| crystal | space group | theory | bulk modulus [GPa] |
|---|---|---|---|
| SrTa₄Ru₅ | P4/mmm, no. 123 | DFT-r2SCAN | 168 |
| Pt₃In₅ | I4/mmm, no. 139 | DFT-r2SCAN | 116 |